Simulation summary

[G0W0@ωB97X-D3(BJ)//ωB97X-D3(BJ)] gaseous SF3Br, name: bromotrifluorosulfur (remark: not checked against measurements): binding energy of occupied level 12, counted from the highest, with levels of like energy grouped = 24.1 eV, binding energy of occupied level 13, counted from the highest, with levels of like energy grouped = 26.9 eV, binding energy of occupied level 14, counted from the highest, with levels of like energy grouped = 37.1 eV, binding energy of occupied level 15, counted from the highest, with levels of like energy grouped = 40.0 eV
[DFT (r2SCAN)] amorphous Ga-Zn-O with Ga:Zn = 5:1, O atom (bonded to 2 Ga and 1 Zn; 2.30 Å from the defect) at interstitial H (charge -1; as H on metal; nearest metals Ga at 1.5 Å, Zn at 2.1 Å, Ga at 2.5 Å, Ga at 2.8 Å and Ga at 2.9 Å) (remark: such values missed their lab check; a learned potential made the glass; usually not the lowest form at this charge): ¹⁷O quadrupolar coupling constant C_Q = 5.17 MHz, η (EFG) = 0.80
[hybrid DFT (HSE06)] zinc-blende BP (F-43m), Nb on B's site (remark: a charge may not be stable; unreliable, as a larger cell changes the relaxation energy greatly): structural relaxation energy after a defect of charge +1 captures an electron = 0.42 eV, average phonon energy for electron capture in charge state +1 = 26 meV
[DD-r2SCAN] alpha-quartz GeO2 (P3121), interstitial H, net spin 0 μB at charge +1 and 1 μB at charge 0 (remark: one charge is never the lowest (negative U)): (0/+) CTL above the VBM = 6.51 eV, (0/+) CTL below the CBM = 1.31 eV
[DFT (r2SCAN)] corundum (alumina), O-site As (AsO), total spin moment of 1 μB in the +4 charge state and 0 μB in the +3 charge state (remark: it has rearranged away from the named sites; an unsure charge correction): offset ΔQ of the potential energy curve minima for charge states +4 and +3 = 2.29 amu^½ Å, largest single-atom relaxation between charge states +4 and +3 = 0.30 Å
[r2SCAN+rVV10 + harmonic transition-state theory] an O vacancy near the interface of amorphous Al2O3 on monolayer MoS2, 2.1 Å into the amorphous Al2O3 from interface 1, total charge +1, reaction: H in the O vacancy → the vacancy + H on a nearby anion (remark: one path at one site in one model; an end point may not be fully relaxed; may include a change elsewhere in the stack; the path dips below its start; only H's modes are counted; no tunnelling; not checked against measurements): deuterium kinetic isotope effect (k_H/k_D) on the forward rate constant at 125 °C = 1.5, deuterium kinetic isotope effect (k_H/k_D) on the forward rate constant at 400 °C = 1.5
[LAK on r2SCAN geometries] amorphous InGaZnO₄, In atom (bonded to 5 O; to 6 O without the defect; 2.55 Å from the defect) at an O vacancy with one H 2.4 Å away (charge -1; as H on metal; the missing O was bonded to 3 In and 1 Ga; the metals nearest to the vacant site are Ga at 1.4 Å, In at 1.9 Å, In at 2.1 Å, In at 2.5 Å and Ga at 3.4 Å) (remark: such values missed their lab check, which had only other elements; a learned potential made the glass; it may ionize in a larger cell; metals trap two of the electrons, and in HSE06 such forms are almost never as stable as charge +1; the sign means little, as η is near 1): nuclear quadrupole interaction constant C_Q(¹¹⁵In) = 157 MHz
[r2SCAN on r2SCAN+rVV10 geometries] bare (111)-oriented aluminum surface, surface Al atom (bonded to 9 Al, and to Zr of the adsorbate; 0.1 Å above the adsorbate-free surface's top heavy atom; one of 2 alike) beside intact adsorbed Zr(NMe2)4, at a coverage of 0.91/nm²: ground-state QTAIM charge of Al = -0.23 e, Bader charge on Al in the core-hole state, including the charge of the hole = -1.58 e
[DFT-PBEsol] Ti-doped tetragonal Hf₀.₅Zr₀.₅O₂ (P42/nmc) with 12.5% of the cation sites substituted, ε_xx = ε_yy = 0% referred to the polar phase's (111) plane, this phase's own lowest-energy orientation, one SQS realization, Hf₁₄Zr₁₄Ti₄O₆₄ (remark: not checked against measurements; the tetragonal cell is distorted, and is tetragonal only on average): theoretical band gap (counting any defect levels) = 3.15 eV
[DFT (r2SCAN)] Ir (Fm-3m), cleavage through a sheet of Os on Ir sites in the (111) plane, 3.91 Os per nm² or 1 per 4 primitive cells of the plane, neutral cell, cut between atomic planes 2.22 Å apart, with Os on the relaxed surface after cleaving: Os Bader charge = 0.23 e, d_min(Os-Ir) = 2.631 Å, height h_Os above the highest host surface atom = -0.05 Å
[DFT (r2SCAN)] Ar at the Σ7 (321)/[-111] symmetric tilt GB in bcc Mo, one segregated atom for every 0.93 nm² of boundary (remark: only its sign was checked against measurements): free-surface minus interface segregation energy per solute atom (Rice-Wang, negative = embrittling), with the solute at its as-cleaved surface site = -4.72 eV, W_sep(segregated) − W_sep(clean), as-cleaved solute position = -0.81 J m-2
[r2SCAN+rVV10] alpha-cristobalite SiO₂ (101) surface, single silanol coverage 4.9 /nm², reaction O-Ni(C5H5)* + H2O + H2O → O-Ni(OH)* + CpH + H2O (co-reactant's ligand exchange; following O-H* + NiCp2 → O-Ni(C5H5)* + CpH; the grafted Ni is bonded to one O of the surface), slab model with a 1.63 nm² lateral cell: ΔZPE‡ (transition state minus adsorbed state) = -0.12 eV, difference in zero-point energy between the transition state and the separated reactants = 0.11 eV, zero-point correction to the co-adsorption energy of both molecules before reaction = 0.23 eV, ΔE_ZPE of the overall reaction, from separated reactants to separated products = 0.04 eV
[optB88-vdW//rev-vdW-DF2] cyclo[C(CH₃)N(CH₃)SiH₂N(CH₃)] adsorbed on Ni/Si-terminated NiSi(010) (axes b < a < c) (remark: the same calculation in rev-vdW-DF2 missed its lab check): energy of formation from CH₄(g), NH₃(g), SiH₄(g) and H₂(g) = 1.86 eV
[DFT (LDA)] tetragonal (P42/nmc) Hf0.5Zr0.5O2 with Gd on 6.25% of the cation sites, Si on 3.12% of the cation sites and compensating vacancies on 1.56% of the O sites, stress-free, one quasi-random Zr15Hf14Gd2SiO63 cell (remark: not checked against measurements): mean optical dielectric constant = 5.27
[r2SCAN on HSE06 geometries] ordered Hf₀.₅Zr₀.₅O₂ (#7), Ga–Y defect pair (GaHf–YHf), polar orthorhombic phase, Hf and Zr in alternate (001) planes, charge -1, spin 1/2, about C1 symmetry, nucleus: Ga with 6 O at 1.95 to 2.10 Å, part of the defect, 1.95 Å from the atom with the most spin (remark: a lower, rearranged state exists): Voronoi spin population of the atom = -0.010 electrons
[LAK ΔSCF on r2SCAN geometries] amorphous mixed oxide of indium, gallium and zinc in the atomic proportions 5:1:3, nearest metal to an H on metal at an O vacancy holding one H (charge -1; with two electrons trapped on metals) (remark: not checked against measurements; a learned potential made the glass; without the cell's charged background, about 0.2 eV higher per unit of positive charge; most sites may ionize in a larger cell; most sites are probably less stable than at charge +1): average Zn 2p BE shift for the 7 sites with 3 O and 1 H nearest neighbors (vs. the Zn mean in the defect-free film) = -0.07 eV, average Zn 2p BE shift for the 3 sites with 4 O and 1 H nearest neighbors (vs. the Zn mean in the defect-free film) = -0.39 eV
[PBE0-D3(BJ)/SMD//B3LYP-D4] the aqueous cleavage of the Ge-Ge bond of GeH(GeH3)2-GeH3 (a cluster model of germanium) by NH2O⁻, 3 further explicit waters, etchant at 1 mol/L, direct path with no adduct (remark: this method missed its lab check; no saddle was found, so a constrained structure stands in for it; in ωB97M-V/SMD it lies below a neighboring minimum, so is no barrier from that side): free energy of TS1 (forming Ge-O, breaking Ge-Ge) relative to isolated reactants at 25 °C = 90.7 kJ/mol
[optB86b-vdW on r2SCAN geometries] dititanium nitride (Ti₂N) (#136), Ti-site Zn (ZnTi) (remark: not checked against measurements): dissolution energy of Zn with elemental bulk Zn and Ti as reference states = 3.17 eV
[ωB97X-D3(BJ)] the transition state of the gas-phase protolysis TaF5 + HBr → TaBrF4 + HF, singlet path: imaginary frequency ν‡ (absolute value) = 674 1/cm, Hirshfeld charge of the first reactant fragment = -0.08 e
[hybrid DFT (HSE06)] ordered Mg₀.₅Zn₀.₅O (#26), Zn-site Pt (PtZn), alloy with ordered site occupancies (remark: spin-orbit coupling matters here, and is left out; less sure for a partly filled d or f shell; the host's gap may be too narrow): (+/2+) CTL above the VBM = 0.95 eV, (+/2+) CTL below the CBM = 2.91 eV, (0/+) CTL above the VBM = 2.46 eV, (0/+) CTL below the CBM = 1.41 eV, (−/0) CTL above the VBM = 3.01 eV, (−/0) CTL below the CBM = 0.86 eV
[r2SCAN+rVV10 on rescaled rev-vdW-DF2 geometries] nitrogen outdiffusion at the rhodium (100) surface, θ_N = 5.2 nm⁻² (3 atoms/cell), least-bound atom, IS: lowest minimum at depth 2.15–4.3 Å, FS: lowest subsurface minimum at depth ≤ 2.15 Å, rest of the adlayer still adsorbed (remark: not checked against measurements): overall activation barrier E_a (not ZPE-corrected) = 1.16 eV
[PBEsol ΔSCF on r2SCAN+rVV10 geometries] non-crystalline HfO₂ carrying 6.7 OH per nm² of surface, surface Hf atom (bonded to 6 O, and to Cl of the adsorbate; 3.1 Å below the adsorbate-free surface's top heavy atom) beside the adsorbed product of the step O-H* + TaCl5 → O-TaCl4* + HCl, at a coverage of 0.84/nm² (remark: its lab check passed, but had no case like this; one small patch, and a learned potential made the glass; the product may have lower forms; less sure for a transition metal in a compound): E_B(Hf 4f7/2) − E_B(substrate Hf 4f7/2) = 0.48 eV
[r2SCAN+rVV10] amorphous HfAl2O5, one Ar atom, at one cell's lowest site, centred 2.27 Å from the nearest atom of the undisturbed glass, closest contact Ar to O 2.67 Å, at rest (remark: a learned potential made the glass): highest harmonic normal-mode frequency of the gas species with the glass network fixed = 210 1/cm, 2nd highest guest harmonic frequency in the frozen-host approximation = 190 1/cm, rigid-host harmonic frequency ω of guest mode 3 (in descending order of frequency) = 100 1/cm
[hybrid DFT (HSE06)] 3C-silicon carbide (#216), native C interstitial (Cᵢ), total spin moment of 1 μB in the +1 charge state and 2 μB in the 0 charge state (remark: the spin is unsure): offset ΔQ of the potential energy curve minima for charge states +1 and 0 = 1.00 amu^½ Å, largest single-atom relaxation between charge states +1 and 0 = 0.07 Å
[r2SCAN ΔSCF on r2SCAN+rVV10 geometries] wurtzite ZnO(10-10) fluorinated to 11.9 F/nm², surface Zn atom (bonded to 2 O and 2 F, and to O of the adsorbate; 2.6 Å below the adsorbate-free surface's top heavy atom) beside reacted acetylacetone (enol) (split into C5H7O2 (on Zn) and H (on O)), at a coverage of 0.75/nm² (remark: its lab check passed, but had no case like this; the surface is metastable, as it has a lower form; its calibration, in a metal, may not carry over; other products may be lower): Zn 2p3/2 BE (vs. E_vac of the adsorbate-free surface, one-point calibration to experiment) = 1028.57 eV
[PBEsol on HSE06 geometries] cubic yttrium oxide, Al–O defect pair (Al_Y–Oᵢ), charge +1, spin 1/2, on the Y site with 6 O at a mean 2.28 Å, about C1 symmetry, nucleus: Al with 5 O at 1.82 to 2.09 Å, part of the defect, 3.03 Å from the atom with the most spin (remark: this charge is never the stable one): ²⁷Al nuclear quadrupole coupling constant (NQCC) = -6.57 MHz, Voronoi spin population of the atom = -0.003 electrons
[PBEsol at r2SCAN's lattice] wurtzite aluminum nitride, Ca–H defect pair (Ca_Al–Hᵢ), charge 0, Cs symmetry, local vibrational mode: the highest of 3, mainly a stretch of N-H: harmonic vibrational frequency = 3189 1/cm
[DFT-PBEsol] tetragonal (P42/nmc) Hf0.75Zr0.25O2 with Gd on 12.5% of the cation sites and compensating vacancies on 3.12% of the O sites, stress-free, one quasi-random Hf21Zr7Gd4O62 cell (remark: the same calculation in r2SCAN+rVV10 missed its lab check; nearer to cubic than to tetragonal): E − E_Pca2_1 = -6.0 meV per formula unit
[r2SCAN+rVV10 on rescaled r2SCAN geometries] trimolybdenum silicide (Mo₃Si) (#223), N at a vacancy trap on the Si sublattice (remark: not checked against measurements): log10 of the vacancy concentration per host atom required to trap 50% of the N at 100 °C = -29.9, log10 of the vacancy concentration per host atom required to trap 50% of the N at 400 °C = -16.8, log10 of the vacancy concentration per host atom required to trap 50% of the N at 800 °C = -10.7
[r2SCAN ΔSCF] diamond cubic Si (Fd-3m), Sn on Si's site next to Te on Si's site, charge 0, atom: Si with 3 Si at 2.33 to 2.34 Å and 1 Te at 2.63 Å, 2.6 Å from the defect (remark: such values missed their lab check; one k-point can split like atoms by about 0.3 eV; the frozen core may make Si's shifts 10 to 20% too large; less sure, as charge may have moved towards the hole): Si 2p core-level shift relative to the perfect crystal = 0.20 eV, screening contribution to the Si 2p binding-energy shift with respect to the pristine crystal = -0.42 eV
[DFT (r2SCAN)] titanium nitride (TiN) (#225), (100) cleavage with Fe replacing Ti atoms at the fracture plane, Fe at 2.79 atoms per nm² = 1 per 4 primitive cells of the plane, no net charge, cut between atomic planes spaced 2.12 Å, Ti+N on both sides, relaxed cleaved surface carrying Fe: Fe Bader charge = 1.22 e, d_min(Fe-N) = 2.053 Å, height h_Fe above the highest host surface atom = -0.14 Å, local magnetic moment on Fe = 3.38 μB
[harmonic transition-state theory on r2SCAN+rVV10//rev-vdW-DF2] reaction Mo(C6H6)2* → Mo(cyclo[CCHCHCHCHCH])(C6H6)* + H* on Si-terminated tetragonal MoSi2(112) precovered with 19.4 Mo per nm², slab area 1.65 × 10⁻¹⁴ cm² per cell (remark: the same calculation in rev-vdW-DF2 missed its lab check on clean surfaces' barriers; the barrier may be far too high, as the path may not begin at the reactant's lowest pose; the surface itself rearranges; may be too fast, as any rise to the separated fragments isn't counted): common logarithm of the reaction probability per molecule striking the surface from the gas at 300 °C = 0.0